Calculated properties

Na2Sr2N [P-3m1, no. 164], (01-14) facet / r2SCAN (remark: perhaps lowered by a distortion) / surface energy 0.32 J/m²
K6InP2 [I4/mcm, no. 140] / r2SCAN+rVV10 / volume 51.9 Å³ per atom
beta-bismuth monoiodide [C2/m, no. 12] / r2SCAN+rVV10 / bulk modulus 14 GPa
W3Mn [Fm-3m, no. 225] / r2SCAN / bulk modulus 252 GPa
WAsS [R-3m, no. 166] / r2SCAN+rVV10 / net moment 0.00 μB per atom
TiV3O8 [P1, no. 1] / r2SCAN+U (remark: without scattering by spins) / lattice thermal conductivity along a at 300 K by the Boltzmann equation in r2SCAN+U 8.13 W/(m K) / lattice thermal conductivity along b at 300 K by the Boltzmann equation in r2SCAN+U 6.74 W/(m K) / lattice thermal conductivity along c at 300 K by the Boltzmann equation in r2SCAN+U 6.26 W/(m K) / lattice thermal conductivity in its best direction at 300 K by the Boltzmann equation in r2SCAN+U 8.19 W/(m K) / mean lattice thermal conductivity with one isotope of each element at 300 K by the Boltzmann equation in r2SCAN+U 7.06 W/(m K)
Li2Nb3N4 [R-3m], (0001) surface / r2SCAN / surface energy 0.34 J/m²
Ca2AlVO6 [P2_1/c, no. 14] / r2SCAN+rVV10 / net moment 0.00 μB per atom
YVGe3 [P6_3/mmc, no. 194] / r2SCAN / bulk modulus 97 GPa
germanium selenide [Cmcm, no. 63] / HSE06 with spin-orbit coupling / excess of the least direct gap over the band gap by HSE06 with spin-orbit coupling 0.01 eV / narrowing of HSE06's band gap by spin-orbit coupling 0.02 eV
PbGa2O5 [P2_1/c, no. 14] / an optimally tuned hybrid (PBE-based) / tuned share of exact exchange at short range 24.4 % / spread of the Wannier function that it's tuned on 0.97 Å²
MoRh [P-6m2, no. 187] / a learned potential, on a structure that the potential relaxed and DFT didn't / volume by a learned potential, on a structure that it relaxed and DFT didn't 14.40 Å³ per atom / formation energy by a learned potential, on a structure that it relaxed and DFT didn't -0.086 eV per atom / energy above rivals by a learned potential, on a structure that it relaxed and DFT didn't 109 meV per atom
HfIr6InB [F-43m, no. 216] / r2SCAN / net moment 0.00 μB per atom
BaCrTeO6 [C2, no. 5] / r2SCAN / volume 14.8 Å³ per atom
HfTi2TaN4 [P-6m2] / r2SCAN with the coupling to phonons / Sommerfeld coefficient γ in r2SCAN 9.36 mJ/(mol K²)
Tl2BaSnTe4 [Pnma, no. 62] / G0W0 with spin-orbit coupling / calculated band gap 1.48 eV
Rb11Ag3O5 [R-3m, no. 166] / r2SCAN+rVV10 / net moment 0.00 μB per atom
Ag2FeSnS4 [I-4], (102) surface / r2SCAN (remark: may be polar) / surface energy 0.47 J/m²
Tm2Mo2O7 [P1, no. 1] / r2SCAN+U / volume 12.2 Å³ per atom
Ta3W2Al [P4/mmm], (110) surface / r2SCAN / surface energy 2.67 J/m²
Hf2Zr2CuAu [P4/mmm], (103) surface / r2SCAN / work function 3.98 eV
Ta2Si [I4/mcm], spin-orbit: if heavy / the Boltzmann equation for a metal (on r2SCAN's electron-phonon coupling, with PBEsol's spin-orbit correction) / phonon-limited resistivity at 300 K in r2SCAN, with any correction for spin-orbit coupling 39.48 μΩ cm / phonon-limited resistivity at 300 K along the best direction in r2SCAN, with any correction for spin-orbit coupling 30.51 μΩ cm / ratio of the highest to the lowest resistivity by direction in r2SCAN, with any correction for spin-orbit coupling 1.52 / mean free path of electrons at 300 K in r2SCAN, with any correction for spin-orbit coupling 6.6 nm / Drude lifetime of the electrons at 300 K in r2SCAN, with any correction for spin-orbit coupling 14.5 fs / resistivity at 300 K of a square wire 8 nm wide in r2SCAN, with any correction for spin-orbit coupling 46.6 μΩ cm
ZnCoMn5N7 [Cm, no. 8] / r2SCAN / bulk modulus 234 GPa
Ga2Al2Sb3As [C2, no. 5] / r2SCANh / static permittivity 12.5